{"formula": "Al8As7Sb", "sg": "F-43m, no. 216", "case": "interstitial lithium (Li_i), an ordered alloy", "xc": "DD-RSH-CAM", "distance from the Li atom to its nearest neighbour, As (charge +1) [Å]": 2.48}